| Formula | Case | Method | Result |
|---|---|---|---|
| wurtzite AlN | lithium-for-aluminum substitution neighboring a titanium-for-aluminum substitution, Q = -2, S = 1/2, point group ~Cs | r2SCAN on HSE06 geometries | total spin population on the Al atoms 0.06 electrons; total spin population on the Li atoms 0.00 electrons; total spin population on the N atoms 0.07 electrons; total spin population on the Ti atoms 0.86 electrons |
| alpha-Al<sub>2</sub>O<sub>3</sub> | chlorine-for-oxygen substitution neighboring a germanium-for-aluminum substitution, spin-1/2 center with charge -1 and roughly C1 symmetry | PBEsol on HSE06 geometries | total spin population on the Al atoms 0.10 electrons; total spin population on the Cl atoms 0.06 electrons; total spin population on the Ge atoms 0.50 electrons; total spin population on the O atoms 0.33 electrons |